Computed values

We ran r²SCAN on Bi on Ga's site in wurtzite GaN (P63mc) and found that its QTAIM charge of the Bi atom with the defect in the +2 charge state is 1.94 e, its QTAIM charge of the Bi atom with the defect in the +1 charge state is 1.68 e and its QTAIM charge of the Bi atom with the defect in the 0 charge state is 1.50 e.
When the Bi_Ta defect in B-Ta2O5 (C2/c, #15) is calculated with r²SCAN, the QTAIM charge of the Bi atom with the defect in the +2 charge state is 2.66 e, the QTAIM charge of the Bi atom with the defect in the 0 charge state is 2.72 e and the QTAIM charge of the Bi atom with the defect in the -2 charge state is 2.10 e.
When bismuth incorporated on the aluminum sublattice in α-alumina (R$\bar{3}$c) is calculated with r²SCAN, the QTAIM charge of the Bi atom with the defect in the +2 charge state is 2.68 e, the QTAIM charge of the Bi atom with the defect in the +1 charge state is 2.28 e, the QTAIM charge of the Bi atom with the defect in the 0 charge state is 1.99 e, the QTAIM charge of the Bi atom with the defect in the -1 charge state is 1.38 e and the QTAIM charge of the Bi atom with the defect in the -2 charge state is 0.73 e.
When the Bi_W defect in 2H-WS2 is calculated with r2SCAN+rVV10, the QTAIM charge of the Bi atom with the defect in the 0 charge state is 1.29 e and the QTAIM charge of the Bi atom with the defect in the -2 charge state is 1.23 e.